Calculated properties

| compound | symmetry | system | functional | remark | result |
|---|---|---|---|---|---|
| La₅PdCu₂ | Fmmm, #69 | Au on the Pd site (Au(Pd)), 1 out of 4 | OFR2 | - | electronic DOS in a window of about ±0.4 eV centered on the Fermi energy 1.242 states/eV per atom |
| Nb₂CuAl₃ | P6₃/mmc, #194 | - | HSE06 hybrid DFT | - | electronic DOS in a window of about ±0.4 eV centered on the Fermi energy 0.215 states/eV per atom |
| 1T-titanium(IV) selenide | - | - | r²SCAN+rVV10 | - | electronic DOS in a window of about ±0.4 eV centered on the Fermi energy 0.288 states/eV per atom |
| In₅Ga₂Sn₄ | C2/m, #12 | neutral vacancy on the Sn sublattice (V(Sn)) (8-fold site), supercell of 33 atoms | DFT-LDA | - | electronic DOS in a window of about ±0.4 eV centered on the Fermi energy 0.478 states/eV per atom |
| BaRh₂Zn₂ | I4/mmm, #139 | - | HSE06 hybrid DFT | - | electronic DOS in a window of about ±0.4 eV centered on the Fermi energy 0.246 states/eV per atom |
| La₂RhPtP₂ | P3m1, #156 | neutral vacancy on the Rh sublattice (V(Rh)), supercell of 54 atoms | r²SCAN+SOC | - | electronic DOS in a window of about ±0.4 eV centered on the Fermi energy 0.379 states/eV per atom |
| A15 V₃Ir | - | Pb on the Ir site (Pb(Ir)), 25% Pb substitution | vdW-DF | - | electronic DOS in a window of about ±0.4 eV centered on the Fermi energy 1.119 states/eV per atom |
| CrPt₅P | P4/mmm, #123 | neutral Cr on the Pt site (Cr(Pt)) (12-fold site), supercell of 28 atoms | DFT (PBEsol) | doubtful | electronic DOS in a window of about ±0.4 eV centered on the Fermi energy 0.749 states/eV per atom; spin polarisation in the vicinity of the Fermi level 60.97 %; net magnetic moment of the simulation cell (spin only) 9.191 μ_B; maximum spin magnetic moment on a single atom 2.920 μ_B |
| Y₂GaSi₂ | P4/mbm, #127 | Cu on the Ga site (Cu(Ga)), 1 out of 6 | r2SCAN meta-GGA | - | electronic DOS in a window of about ±0.4 eV centered on the Fermi energy 0.329 states/eV per atom |
| BaSrRhGe | R3m | - | r2SCAN meta-GGA | - | electronic DOS in a window of about ±0.4 eV centered on the Fermi energy 0.890 states/eV per atom |
| Hf₃S₂SeTe₃ | Cm, #8 | neutral vacancy on the Te sublattice (V(Te)) (site 3 of 3), supercell of 27 atoms | optB88-vdW | - | electronic DOS in a window of about ±0.4 eV centered on the Fermi energy 0.378 states/eV per atom |
| Sc₃Ti₂TaN₆ | C2/m, #12 | neutral vacancy on the Sc sublattice (V(Sc)) (site 2 of 2), supercell of 36 atoms | r2SCAN meta-GGA | - | electronic DOS in a window of about ±0.4 eV centered on the Fermi energy 0.295 states/eV per atom |
| Ru₄IrPtNi₂Al₈ | Fmm2, #42 | - | DFT (PBEsol) | - | electronic DOS in a window of about ±0.4 eV centered on the Fermi energy 0.293 states/eV per atom; formation energy referenced to the Pmm2 phases of Ru₂PtNiAl₄ and Ru₂IrNiAl₄ 1.279 meV/atom |
| Zr6Pb2O | P4/mnc | neutral O interstitial, 36-atom cell | r²SCAN+rVV10 | - | electronic DOS in a window of about ±0.4 eV centered on the Fermi energy 0.649 states/eV per atom |
| La₆NbO₁₂ | R3̄, #148 | Se on the O site (Se(O)) (next to 4 La), 8.33% Se substitution | optB88-vdW | - | electronic DOS in a window of about ±0.4 eV centered on the Fermi energy 0.217 states/eV per atom |
| SnSi₄C₃Ge₂ | P3m1, #156 | neutral Si on the Ge site (Si(Ge)) (site 2 of 2), supercell of 30 atoms | r2SCAN meta-GGA | - | electronic DOS in a window of about ±0.4 eV centered on the Fermi energy 0.132 states/eV per atom |
| Rh₂CuAl | Fm3̄m, #225 | Pt on the Cu site (Pt(Cu)), 1 out of 8 | r2SCAN meta-GGA | - | electronic DOS in a window of about ±0.4 eV centered on the Fermi energy 0.873 states/eV per atom |
| TaN | P-62m | Zn substituting for Ta (6-fold site), 1 in 18 | r2SCAN meta-GGA | - | electronic DOS in a window of about ±0.4 eV centered on the Fermi energy 0.152 states/eV per atom |
| BaSr₂Cu | R3m, #160 | La on the Sr site (La(Sr)) (site 2 of 2), 1 out of 14 | DFT (PBEsol) | - | electronic DOS in a window of about ±0.4 eV centered on the Fermi energy 1.090 states/eV per atom |
| B2 cobalt monoaluminide | Pm3̄m, #221 | - | r2SCAN meta-GGA | - | electronic DOS in a window of about ±0.4 eV centered on the Fermi energy 0.447 states/eV per atom |
| TaW2MoS8 | Cm | - | mBEEF | - | electronic DOS in a window of about ±0.4 eV centered on the Fermi energy 0.248 states/eV per atom |
| Ti₂PtPdGa₂ | P6̄m2, #187 | Ge on the Ga site (Ge(Ga)) (next to 3 Pd, 2 Pt and 6 Ti), 1 out of 12 | HSE06 hybrid DFT | - | electronic DOS in a window of about ±0.4 eV centered on the Fermi energy 0.464 states/eV per atom |
| Hf2RhAl3 | R-3m | neutral Al vacancy, 24-atom cell | r2SCAN meta-GGA | - | electronic DOS in a window of about ±0.4 eV centered on the Fermi energy 0.718 states/eV per atom |
| Mg₂YCu₉ | R3̄m, #166 | Au on the Cu site (Au(Cu)) (site 1 of 3), 3.7% Au substitution | HSE06 hybrid DFT | - | electronic DOS in a window of about ±0.4 eV centered on the Fermi energy 0.342 states/eV per atom |